single-layer WSe2 with an amorphous HfO2 overlayer, mean line of the regular O atoms inside the amorphous HfO2 in a stack by PBEsol ΔSCF on HSE06+D3(BJ) geometries (remark: one small model of the interface) → core-level O 1s binding energy (from the valence band maximum of monolayer WSe2, calibrated to one measured line) 530.18 eV
gaseous SnHF2⁺, singlet, cation of: difluorohydridotin by ωB97X-D3(BJ) → zero-point vibrational energy (ZPVE) 0.287 eV